{"formula": "monoclinic zirconium dioxide", "case": "aluminum-on-zirconium substitution, net spin 2 μB at charge +1 and 1 μB at charge 0", "xc": "HISS", "remark": "the same atoms are lower as another defect; the host itself traps this carrier about as well; this method missed its lab check", "transition level ε(0/+1) measured from the VBM [eV]": 1.05, "transition level ε(0/+1) measured down from the CBM [eV]": 5.08}
{"formula": "an adatom of Se on free-standing monolayer GaSe", "xc": "r²SCAN+rVV10", "remark": "such values missed their lab check", "transition level ε(+1/+2) measured from the VBM [eV]": -0.70, "transition level ε(+1/+2) measured down from the CBM [eV]": 3.29, "ε(+2/+1) − E_vac [eV]": -6.78}